First-principles data

rev-vdW-DF2 predicts that the CH2C(C)O/Mo(110) adsorption system has a shortest C–Mo bond length between adsorbate and surface of 2.02 angstrom, a shortest O–Mo bond length between adsorbate and surface of 2.09 angstrom, a d_max(C-C) within the adsorbate of 1.43 angstrom, a r_max(C–H), adsorbate-internal bonds of 1.10 angstrom and a length of the C–O bond in the adsorbed state of 1.39 angstrom.